DFT results

When the (10-10) surface of ZnCN2 (space group R-3m) (9.3 Å film) is calculated with DFT (LDA), the CBM depth below vacuum is 4.4 eV.

We ran DFT-PBEsol on Ru replacing Co in rhombohedral CoPdGe4 (space group R-3m) (substituted fraction x = 1/4) and found that its density of states N(E) averaged over approximately E_F ± 0.4 eV is 0.388 states/eV per atom.

We ran DFT-PBEsol on cubic Ba3RaTe4 (space group Pm-3m) and found that its hole conductivity effective mass (directional harmonic mean) is 0.365 mₑ, its G_Hill is 17.30 GPa, its E_VRH is 43.89 GPa, its max. Γ phonon freq. (computed cell) is 101.2 cm^-1, its mixing energy relative to RaTe and BaTe in the Fm-3m structure is 5.623 meV/atom and its isotropic Poisson ratio (VRH) is 0.268.

When a neutral vacant Cr site (13-fold site) in tetragonal Cr5Ir (space group P4/mmm) (cell size N_atoms = 24) is calculated with DFT-PBEsol, the density of states N(E) averaged over approximately E_F ± 0.4 eV is 1.001 states/eV per atom, the spin polarization around the Fermi energy is 5.66 % and the largest single-site spin moment (m_max) is 0.621 Bohr magnetons.